According to r2SCAN+rVV10, Rb2TlSb (Fm-3m) has a heat of formation of -0.28 eV atom⁻¹.
At the r2SCAN level, Ca4Cu3ThO12 (Im-3) shows a heat of formation of -1.86 eV atom⁻¹.
At the r2SCAN+rVV10 level, Pd2BrCl3 (P1) shows a heat of formation of -0.60 eV atom⁻¹.
At the r2SCAN level, CaHgZn (#187) shows a heat of formation of -0.44 eV atom⁻¹.
At the r2SCAN level, ScCu3P2 (#164) shows a heat of formation of -0.56 eV atom⁻¹.
According to r2SCAN, Hf2Si2AsTe (#129) (treated as non-magnetic) has a heat of formation of -0.73 eV atom⁻¹.
At the r2SCAN level, Ti5Se4 (#87) shows a heat of formation of -1.18 eV atom⁻¹.
At the PBE level, Nb4SiB4 (#71) shows a heat of formation of -0.62 eV atom⁻¹.
At the r2SCAN+rVV10 level, hexagonal Rb3Bi shows a heat of formation of -0.48 eV atom⁻¹.
At the PBE level, Mn3AlC (#221) shows a heat of formation of -0.18 eV atom⁻¹.
At the r2SCAN level, CaRe2Ge2 (#139) shows a heat of formation of -0.12 eV atom⁻¹.
At the PBE level, HfZrFe4 (#216) shows a heat of formation of -0.32 eV atom⁻¹.
According to r2SCAN, La2Au3Zn3Sb2 (P-4m2) has a heat of formation of -0.62 eV atom⁻¹.
According to r2SCAN+rVV10, AlTcI3Cl4 (#186) has a heat of formation of -1.01 eV atom⁻¹.
According to r2SCAN, Na2MnTiS4 (#10) has a heat of formation of -1.40 eV atom⁻¹.
According to r2SCAN, Pt2HfGa (#194) has a heat of formation of -1.08 eV atom⁻¹.